First-principles data

crystal & symmetry & method & bulk modulus [GPa] \\
\hline
AuLa2O2 & I4/mmm, No. 139 & PBEsol & 71 \\
CdSTe3Zn3 & R3m, No. 160 & Stillinger-Weber (force field) & 63 \\
Au2Ga2La & I4/mmm, No. 139 & PBEsol & 101 \\
Al2Hf2Ni3Zn & P-4m2, No. 115 & PBEsol & 159 \\